PBEsol gives orthorhombic Gd₂YZn₆Al₆ [Fmmm, orthorhombic] a mean interatomic distance between gadolinium and its 16 nearest neighbouring atoms of 3.252 Å.